Pt2SnS2Se4 [C2/m, No. 12]
functional: PET-MAD-S 1.6 (machine-learned potential)
remark: doubtful: it includes the strain energy of another functional's geometry
formation energy from the elements: -0.48 eV/atom

Zr5CdPb3 [P63/mcm]
functional: HSE06 hybrid DFT
remark: doubtful: it includes the strain energy of another functional's geometry
formation energy from the elements: -0.35 eV/atom

In6N3PAs2 [P31m, No. 157]
functional: r2SCAN meta-GGA
formation energy from the elements: 0.00 eV/atom

AlRh2Ti [I4/mmm, No. 139]
functional: DFT-LDA
remark: doubtful: it includes the strain energy of another functional's geometry
formation energy from the elements: -1.00 eV/atom

Sr2ZnGe2OS6 [P-421m]
functional: SevenNet-0 (machine-learned potential)
formation energy from the elements: -1.28 eV/atom

Ga7P2As3Sb2 [R3m]
functional: BEEF-vdW
remark: doubtful: it includes the strain energy of another functional's geometry
formation energy from the elements: -0.26 eV/atom

TaHfS3Se [Pm, No. 6], 2D form, 1L nanosheet
functional: optB88-vdW
remark: doubtful: it includes the strain energy of another functional's geometry
formation energy from the elements: -1.35 eV/atom

W2Co4Si3Ge [Amm2, No. 38]
functional: r²SCAN+rVV10
formation energy from the elements: 0.04 eV/atom

Sc2Zr3Zn2 [R3m]
functional: SevenNet-l3i5 (machine-learned potential)
formation energy from the elements: -0.13 eV/atom

Pt3PdP2Te6 [C2/m, No. 12]
functional: DFT (PBEsol)
formation energy from the elements: -0.30 eV/atom

Al2Co3Mo3 [R32, No. 155]
functional: HSE06 hybrid DFT
remark: doubtful: it includes the strain energy of another functional's geometry
formation energy from the elements: 0.26 eV/atom

MgYAl4 [Immm]
functional: r2SCAN meta-GGA
formation energy from the elements: -0.29 eV/atom

Cu3CdMgSi [P63mc, No. 186]
functional: DFT (PBEsol)
formation energy from the elements: -0.17 eV/atom

GaPtV [I4mm, No. 107]
functional: r2SCAN meta-GGA
formation energy from the elements: -0.49 eV/atom

Rh5Nb [Cmmm, No. 65]
functional: HSE06 hybrid DFT
remark: doubtful: it includes the strain energy of another functional's geometry
formation energy from the elements: -0.47 eV/atom

TaMoS2Te2 [Pm], sheet, 1 layer
functional: r²SCAN+rVV10
formation energy from the elements: -0.63 eV/atom

VMnHf6N2 [Amm2, No. 38]
functional: BEEF-vdW
remark: doubtful: it includes the strain energy of another functional's geometry
formation energy from the elements: -0.67 eV/atom

Pd2La2Ge [P4/mbm, No. 127]
functional: MACE-MPA-0 (machine-learned potential)
formation energy from the elements: -0.82 eV/atom

BiInRb2Br4Cl2 [P1, No. 1]
functional: PBEsol+D3
remark: doubtful: it includes the strain energy of another functional's geometry
formation energy from the elements: -1.41 eV/atom

Ni8ScP2 [C2/m, No. 12]
functional: vdW-DF-cx
remark: doubtful: it includes the strain energy of another functional's geometry
formation energy from the elements: -0.52 eV/atom

CoSc2Si2 [P4/mbm, No. 127]
functional: r2SCAN meta-GGA
formation energy from the elements: -0.73 eV/atom

YGe2TaO8 [I-4m2, No. 119]
functional: SevenNet-l3i5 (machine-learned potential)
formation energy from the elements: -2.36 eV/atom

Zr2Hf3C2N3 [I4mm, No. 107]
functional: SevenNet-0 (machine-learned potential)
formation energy from the elements: -1.48 eV/atom

RuCo3V4 [Im-3m, No. 229]
functional: DFT (PBEsol)
formation energy from the elements: -0.12 eV/atom

La2Ni2Ga [P4/mbm]
functional: r2SCAN meta-GGA
formation energy from the elements: -0.41 eV/atom

Zn4Sb3PI4 [Cm]
functional: PBEsol+D3
formation energy from the elements: -0.38 eV/atom

CrTi2 [I4/mmm, No. 139]
functional: TM
remark: doubtful: it includes the strain energy of another functional's geometry
formation energy from the elements: 0.09 eV/atom

FeNb2B2 [P4/mbm, No. 127]
functional: DFT-LDA
formation energy from the elements: -0.66 eV/atom

Fe13Co3 [P4/mmm]
functional: r²SCAN+rVV10
formation energy from the elements: -0.10 eV/atom

TiZrN [C2/m, No. 12]
functional: rMS-RPBEl
remark: doubtful: it includes the strain energy of another functional's geometry
formation energy from the elements: -1.16 eV/atom

Mg3Au2Zn2 [Cmmm]
functional: r2SCAN meta-GGA
formation energy from the elements: -0.34 eV/atom

Pd2Ni3GeSi3 [Amm2]
functional: DFT (PBEsol)
formation energy from the elements: -0.46 eV/atom